Q: What does PET-OMAD-S+D3(BJ) (machine-learned potential) give for AsCaClHg [R-3m, No. 166]?
A: The C44 is 15.38 GPa and the VRH Poisson's ratio is 0.343.